r2SCAN meta-GGA gives Hf2GeN4 [Imma] (remark: doubtful: the cell and its end members may not have kept one structure) a mixing energy relative to Ge<sub>3</sub>N<sub>4</sub> and Hf<sub>3</sub>N<sub>4</sub> in the Fd-3m structure of 169.1 meV per atom.